First-principles data

r2SCAN gives monoclinic Ti4CN (space group P2_1/c) an E_form of -1.11 eV per atom.
r²SCAN+rVV10 predicts that a random alloy of CdTe1−xSex (x = 0.629) (space group F-43m) has an E_form of -0.64 eV per atom.
r²SCAN+rVV10 predicts that monoclinic In2Se5 (space group Cc) has an E_form of -0.46 eV per atom.
r²SCAN+U predicts that a random alloy of CoxZn1−xPtF6 (x = 0.25) (space group R-3) has an E_form of -1.95 eV per atom.
r²SCAN+rVV10 gives rhombohedral TlRuO3 (space group R-3) an E_form of -1.06 eV per atom.
r²SCAN+rVV10 gives orthorhombic Ag2Ti2P2S11 (space group Pnma) an E_form of -0.70 eV per atom.
r2SCAN predicts that a random alloy of Cu2VAsO7 (space group C2/c) has an E_form of -1.50 eV per atom.
r2SCAN gives hexagonal Ba3Fe2PtO9 (space group P6_3mc) an E_form of -2.08 eV per atom.
r2SCAN predicts that a random alloy of FePdMnAl (space group I4mm) has an E_form of -0.36 eV per atom.
r2SCAN predicts that a random alloy of TixV1−xAu4 (x = 0.75) (space group I4/m) has an E_form of -0.25 eV per atom.
r2SCAN gives a random alloy of BP1−xAsx (x = 0.369) (space group F-43m) an E_form of -0.33 eV per atom.
r²SCAN+rVV10 gives a random alloy of Hf0.257Zr0.743S2 (space group P-3m1) an E_form of -1.80 eV per atom.
r2SCAN gives a random alloy of (GaxAg1−x)2O3 (x = 0.625) (space group C2/m) (remark: The cell didn't keep the structure that is given, since its atoms lie 0.31 Å (rms) from their sites and it was strained by 4%, so its values are those of a distorted form) an E_form of -1.18 eV per atom.
r2SCAN gives Ruddlesden–Popper Ba3Zr2O7 an E_form of -3.47 eV per atom.
r²SCAN+U gives a random alloy of V0.75Sn0.25O2 (space group Pmma) (remark: The cell didn't keep the structure that is given, since the atoms of one kind of site moved 0.18 Å together, so its values are those of a distorted form) an E_form of -2.31 eV per atom.
r2SCAN predicts that a random alloy of Ca2Ga0.5Al1.5O5 (space group Ima2) has an E_form of -3.14 eV per atom.